r²SCAN gives CaGaIO6 (P-31c, #163) a V_zz(O) of 13.6 ×10²¹ V/m², an asymmetry parameter η of the O EFG tensor of 0.49, a magnitude of the O quadrupole coupling constant of 8.39 MHz and a highest zero-field quadrupole resonance frequency of the O nuclei of 2.41 MHz.

r²SCAN gives Ca2LaMg5 (I4/mmm, #139) a V_zz(Ca) of -0.35 ×10²¹ V/m², an asymmetry parameter η of the Ca EFG tensor of 0.00, a magnitude of the Ca quadrupole coupling constant of 0.346 MHz, a highest zero-field quadrupole resonance frequency of the Ca nuclei of 0.074 MHz, a V_zz(La) of -0.91 ×10²¹ V/m² and an asymmetry parameter η of the La EFG tensor of 0.00.

r2SCAN+U gives Cu3F12HgRb4 (Im-3m, #229) a V_zz(Rb) of 4.21 ×10²¹ V/m², an asymmetry parameter η of the Rb EFG tensor of 0.00, a magnitude of the Rb quadrupole coupling constant of 13.6 MHz, a highest zero-field quadrupole resonance frequency of the Rb nuclei of 6.80 MHz, a V_zz(Cu) of 31.5 ×10²¹ V/m² and an asymmetry parameter η of the Cu EFG tensor of 0.00.

r2SCAN+U+rVV10 predicts that MoO2 (R3m, #160) has a V_zz(Mo) of -2.39 ×10²¹ V/m², an asymmetry parameter η of the Mo EFG tensor of 0.00, a magnitude of the Mo quadrupole coupling constant of 1.27 MHz and a highest zero-field quadrupole resonance frequency of the Mo nuclei of 0.382 MHz.

r²SCAN predicts that AlNa5O4 (Pmmn, #59) has a V_zz(Al) of 0.82 ×10²¹ V/m², an asymmetry parameter η of the Al EFG tensor of 0.43, a magnitude of the Al quadrupole coupling constant of 2.92 MHz and a highest zero-field quadrupole resonance frequency of the Al nuclei of 0.846 MHz.

r²SCAN predicts that Fe9Sc2Zr (R-3m, #166) has a V_zz(Sc) of 0.51 ×10²¹ V/m², an asymmetry parameter η of the Sc EFG tensor of 0.00, a magnitude of the Sc quadrupole coupling constant of 2.70 MHz, a highest zero-field quadrupole resonance frequency of the Sc nuclei of 0.579 MHz, a V_zz(Zr) of 7.33 ×10²¹ V/m² and an asymmetry parameter η of the Zr EFG tensor of 0.00.

r2SCAN+U+rVV10 gives KAgMnBr5 (C2/c) a V_zz(Mn) of 2.32 ×10²¹ V/m², an asymmetry parameter η of the Mn EFG tensor of 0.47, a magnitude of the Mn quadrupole coupling constant of 18.5 MHz and a highest zero-field quadrupole resonance frequency of the Mn nuclei of 5.33 MHz.

r²SCAN predicts that GaN5Sr6 (P6_3/mcm, #193) has a V_zz(Sr) of 6.91 ×10²¹ V/m², an asymmetry parameter η of the Sr EFG tensor of 0.26, a magnitude of the Sr quadrupole coupling constant of 51.0 MHz, a highest zero-field quadrupole resonance frequency of the Sr nuclei of 8.45 MHz, a V_zz(Ga) of 20.9 ×10²¹ V/m² and an asymmetry parameter η of the Ga EFG tensor of 0.00.

r²SCAN predicts that Au2BaCa3 (C2/m, #12) has a V_zz(Ba) of -4.94 ×10²¹ V/m², an asymmetry parameter η of the Ba EFG tensor of 0.65, a magnitude of the Ba quadrupole coupling constant of 28.2 MHz and a highest zero-field quadrupole resonance frequency of the Ba nuclei of 15.1 MHz.

r²SCAN gives B2C2Gd (P4/mbm, #127) a V_zz(Gd) of 1.05 ×10²¹ V/m², an asymmetry parameter η of the Gd EFG tensor of 0.00, a magnitude of the Gd quadrupole coupling constant of 32.3 MHz, a highest zero-field quadrupole resonance frequency of the Gd nuclei of 16.1 MHz, a V_zz(B) of 1.51 ×10²¹ V/m² and an asymmetry parameter η of the B EFG tensor of 0.24.

r2SCAN+U gives NiO22Sr2V11 (Pm, #6) a V_zz(Ni) of 3.81 ×10²¹ V/m², an asymmetry parameter η of the Ni EFG tensor of 0.62, a magnitude of the Ni quadrupole coupling constant of 14.9 MHz and a highest zero-field quadrupole resonance frequency of the Ni nuclei of 7.93 MHz.

r²SCAN predicts that Hf3Cu4Sn4 (I-42m) has a V_zz(Cu) of 0.59 ×10²¹ V/m², an asymmetry parameter η of the Cu EFG tensor of 0.61, a magnitude of the Cu quadrupole coupling constant of 3.14 MHz and a highest zero-field quadrupole resonance frequency of the Cu nuclei of 1.66 MHz.

r²SCAN predicts that CuRhSi (P4/nmm, #129) has a V_zz(Si) of -0.41 ×10²¹ V/m² and an asymmetry parameter η of the Si EFG tensor of 0.00.

r2SCAN+rVV10 predicts that IrSe6Ta2 (C2/m, #12) has a V_zz(Ta) of -19.8 ×10²¹ V/m², an asymmetry parameter η of the Ta EFG tensor of 0.53, a magnitude of the Ta quadrupole coupling constant of 1519 MHz and a highest zero-field quadrupole resonance frequency of the Ta nuclei of 316 MHz.

r²SCAN predicts that C3Mn4Mo2Zn3 (C2/c, #15) has a V_zz(Mo) of 5.31 ×10²¹ V/m², an asymmetry parameter η of the Mo EFG tensor of 0.33, a magnitude of the Mo quadrupole coupling constant of 2.83 MHz and a highest zero-field quadrupole resonance frequency of the Mo nuclei of 0.831 MHz.

r²SCAN gives Mg3Rh2Sr4 (C2/m, #12) a V_zz(Rh) of -6.01 ×10²¹ V/m² and an asymmetry parameter η of the Rh EFG tensor of 0.63.